Computed values

r2SCAN run on low-density a-InGaZnO4 (ρ = 5.53 g/cm³), Zn atom (bonded to 4 O; 3.26 Å from the defect) at an O vacancy (charge 0; the missing O was bonded to 2 In and 1 Ga; nearest metals Ga at 1.8 Å, In at 1.8 Å, In at 2.7 Å, Ga at 2.9 Å and Zn at 3.3 Å) (remark: not checked against measurements; a learned potential made the glass; with the core hole its sign may differ) finished: ΔEB(Zn 1s, initial state) with respect to the pristine-film Zn average = -0.10 eV, Zn 1s binding energy shift without final-state effects, relative to the same atom in the absence of the defect = -0.12 eV